Computed values

| crystal | space group | functional | theoretical band-gap energy [eV] |
|---|---|---|---|
| Ga5AlAs6 | P3m1 | PBEsol | 0.53 |